{"formula": "Hf2Sn2S3Te3Se2", "sg": "Pm", "xc": "r2SCAN+D3(BJ)", "mass per unit volume [g/cc]": 6.199, "mean distance to the closest neighbouring atom [Å]": 2.641, "cell parameter a [Å]": 6.762, "cell length b [Å]": 3.742, "unit cell dimension c [Å]": 13.05, "angle between the a and c axes of the conventional cell [degrees]": 92.93}
{"formula": "ZnMgSe₂", "sg": "#166", "case": "neutral Mg-on-Zn antisite defect, 28-atom cell", "xc": "DFT (r2SCAN)", "computed widest band gap in the vicinity of the Fermi level [eV]": 1.052, "computed HOMO-LUMO energy gap ΔEHL [eV]": 1.052}
{"formula": "(001)-oriented S-phase Al₂CuMg surface", "case": "14.1 Å film", "xc": "PET-OMat-S (machine-learned potential)", "surface energy [J/m^2]": 1.35}
{"formula": "(110)-oriented NbTiC₂ surface", "sg": "#123", "case": "8.8 Å film", "xc": "WC", "WF [eV]": 3.94}
{"formula": "HAl₅O₈", "sg": "#186", "case": "Zn atom occupying an Al lattice site (site 2 of 3), 1 in 10", "xc": "DFT (PBE)", "computed widest band gap in the vicinity of the Fermi level [eV]": 4.226, "computed HOMO-LUMO energy gap ΔEHL [eV]": 0.000}
{"formula": "(100)-oriented AlIn₂Cu₃O₆ surface", "sg": "#12", "case": "14.3 Å film", "xc": "MACE-MPA-0+D3(BJ) (machine-learned potential)", "surface energy [J/m^2]": 1.92}
{"formula": "wurtzite SiGe", "sg": "#186", "xc": "DFT (PBE)", "formation energy per atom [eV/atom]": 0.05}
{"formula": "Cd2HgZnS4", "sg": "P3m1", "xc": "DFT (LDA)", "Voigt–Reuss–Hill shear modulus [GPa]": 17.39, "isotropic Young's modulus in the Voigt–Reuss–Hill (VRH) scheme [GPa]": 48.23, "C11 [GPa]": 90.85, "C12 [GPa]": 59.26}
{"formula": "Cu₇NaO₄", "sg": "#12", "case": "Cl atom occupying an O lattice site (4-fold site), 1 in 8", "xc": "DFT (r2SCAN)", "remark": "doubtful: the moment doesn't fit the electron count, so bands are partly filled on this k-mesh", "net magnetic moment of the simulation cell (spin only) [μ_B]": 0.877, "largest local magnetic moment (spin contribution) [μ_B]": 0.121}
{"formula": "SnSi₄C₂Ge₃", "sg": "#8", "xc": "PET-OMAD-S (machine-learned potential)", "lowest optical phonon frequency at Γ (imaginary shown as negative) [cm^-1]": 86.79}
{"formula": "Zr (zirconium)", "case": "(0001)-cut slab, about 8 Å thick", "xc": "DFT (PBE)", "D(E) averaged from about 0.2 eV below to about 0.2 eV above EF [states/eV per atom]": 1.380}
{"formula": "GaAl₂In₃N₆", "sg": "#157", "xc": "DFT (PBEsol)", "compression modulus [GPa]": 159}
{"formula": "ZrSiO₄ (zirconium(IV) silicate)", "sg": "#141", "case": "neutral Si-on-Zr antisite defect, 36-atom cell, from the pure elements", "xc": "DFT (LDA)", "remark": "doubtful", "defect formation energy [eV]": 6.77}
{"formula": "(100)-oriented Pd₂GeSi surface", "sg": "#31", "case": "6.9 Å film", "xc": "SevenNet-l3i5 (machine-learned potential)", "surface energy [J/m^2]": 0.94}
{"formula": "B₃As₂Sb", "sg": "#156", "xc": "DFT (r2SCAN)", "computed widest band gap in the vicinity of the Fermi level [eV]": 0.857, "computed HOMO-LUMO energy gap ΔEHL [eV]": 0.857}
{"formula": "(112̄0)-oriented wurtzite indium mononitride surface", "case": "8.8 Å film", "xc": "PET-MAD-S 1.6 (machine-learned potential)", "surface energy [J/m^2]": 1.49}
{"formula": "α-gallia", "sg": "#167", "case": "neutral Li interstitial, 40-atom cell, Ga-rich", "xc": "DFT (LDA)", "defect formation energy [eV]": 0.77}
{"formula": "HfTe₂ (hafnium(IV) telluride)", "sg": "#164", "case": "two-dimensional (2D) nanosheet, 2 layers", "xc": "PBE+D3(BJ)", "mean distance to the closest neighbouring atom [Å]": 2.873, "thickness between the outermost atoms [Å]": 10.21, "average interlayer distance d [Å]": 6.606}
{"formula": "HfZrSe6", "sg": "Pm", "xc": "PBE+D3(BJ)", "cell parameter a [Å]": 5.337, "cell length b [Å]": 3.711, "unit cell dimension c [Å]": 9.330, "mass per unit volume [g/cc]": 6.739, "mean distance to the closest neighbouring atom [Å]": 2.559, "angle between the a and c axes of the conventional cell [degrees]": 97.44}
{"formula": "SnTaS₂Se₂", "sg": "#6", "xc": "rev-vdW-DF2", "V/N [Å³ per atom]": 23.9}
{"formula": "(001)-oriented ScLiTe₄ surface", "sg": "#14", "case": "13.9 Å film", "xc": "DFT (PBE)", "ionization energy [eV]": 4.83}
{"formula": "2H-MoS2", "sg": "P63/mmc", "case": "Ta substituting for Mo, 1 in 8", "xc": "PET-OMat-S (machine-learned potential)", "remark": "doubtful: it includes the strain energy of another functional's geometry", "substitutional energy [eV]": -0.45}
{"formula": "Pb2TeS", "sg": "P4/mmm", "xc": "PW91", "excess enthalpy over a mechanical mixture of Fm3̄m PbTe and Fm3̄m PbS [meV per atom]": 82.55}
{"formula": "PbNbO3", "sg": "Pm-3m", "xc": "DFT (r2SCAN)", "D(E) averaged from about 0.4 eV below to about 0.4 eV above EF [states/eV per atom]": 0.370}
{"formula": "(0001)-oriented Cd₂EuAs₂ surface", "sg": "#164", "case": "21.3 Å film", "xc": "MACE-MPA-0 (machine-learned potential)", "surface energy [J/m^2]": 0.46}
{"formula": "AuCuSb2", "case": "(10-10) film, about 11 Å thick, with Ag for the outermost Sb", "xc": "DFT (PBE)", "remark": "doubtful", "D(E) averaged from about 0.2 eV below to about 0.2 eV above EF [states/eV per atom]": 0.361}
{"formula": "SnGeS₄", "case": "Al atom occupying a Ge lattice site in a sheet, 25% Al", "xc": "SCAN", "WF [eV]": 6.94}
{"formula": "W₂S₃Se", "sg": "#10", "case": "two-dimensional (2D) nanosheet, 4 layers", "xc": "DFT (LDA)", "remark": "doubtful", "ionization energy [eV]": 5.08}
{"formula": "FeMnP₂Te₆", "sg": "#146", "xc": "r2SCAN+rVV10", "net spin moment [μB per atom]": 0.53}
{"formula": "Zn2PBr", "sg": "R3m", "xc": "DFT (LDA)", "compression modulus [GPa]": 43}
{"formula": "(010)-oriented GaFe₂N₃ surface", "sg": "#44", "case": "4.7 Å film", "xc": "DFT (PBE)", "remark": "doubtful", "mean distance to the closest neighbouring atom [Å]": 1.771, "film thickness t from the outermost nuclear positions [Å]": 3.634, "minimum interatomic distance [Å]": 1.712}
{"formula": "InPd₂Lu₂", "sg": "#127", "xc": "BLYP", "D(E) averaged from about 0.4 eV below to about 0.4 eV above EF [states/eV per atom]": 0.564}